| Formula | Space group | System | Functional | Remark | Result |
|---|---|---|---|---|---|
| SnHfS2Se2 | P2/m | +1.5% biaxial strain in the (100) plane | PBE+D3(BJ) | - | cell length a 5.841 Å; b 3.756 Å; c lattice constant 6.564 Å; volumetric mass density 5.991 g/cc; average nearest-neighbor distance 2.613 Å; minimum first-shell distance around Sn 2.607 Å |
| RhPb2 | I4/mcm | - | r2SCAN | - | average DOS within approximately ±0.2 eV of the Fermi level 0.505 states/eV per atom |
| GaBP2 | I2_12_12_1 | - | PBE | - | hole eff. mass (directional harmonic avg.) 0.322 m_0; relative energy vs. P-4m2 ordering -45.89 meV/atom |
| InSbSe2Te | R3m | - | LDA | without LO-TO splitting | highest optical phonon frequency at Γ 189 cm⁻¹ |
| RuMo | P4/mmm | - | PBE | without LO-TO splitting | highest optical phonon frequency at Γ 206 cm⁻¹ |
| ditantalum boride | I4/mcm | - | PBEsol | - | average DOS within approximately ±0.2 eV of the Fermi level 0.465 states/eV per atom |
| MgCd3Te4 | P3m1 | +1% uniaxial strain along [11-20] | PBE | - | volume per atom 35.6 Å3/atom |
| CdPbS2 | R-3m | - | PBEsol | - | E_form -0.54 eV atom⁻¹ |
| SrSiAs | R3 | - | PBEsol | - | cell length a 9.749 Å; c lattice constant 10.99 Å; volumetric mass density 4.200 g/cc; average nearest-neighbor distance 2.676 Å |
| Ni3CoGeSi3 | Pm | +6.75% shear strain between [100] and [010] | WC | - | average DOS within approximately ±0.2 eV of the Fermi level 0.280 states/eV per atom |
| In4Al4As7Sb | Pm | - | MACE-MPA-0 (machine-learned potential) | - | lowest optical phonon frequency at Γ (imaginary shown as negative) 40.60 cm⁻¹ |
| AlGa2In2P5 | R3m | -2.4% biaxial strain in the (0001) plane | PET-OMat-S (machine-learned potential) | - | volume per atom 22.2 Å3/atom |